First-principles data

formula  space group  case  theory  remark  formation energy [eV]
LaZrTe3  C2/m, #12  neutral missing Te atom (3-fold site), vs. pure elements, 30 atoms/cell  r2SCAN  -  3.68
Ti2Pd5  P-1, #2  neutral missing Pd atom (next to 9 Pd and 3 Ti), 28-atom host supercell, Pd-rich regime  HSE06  doubtful: it includes the strain energy of another functional's geometry  1.87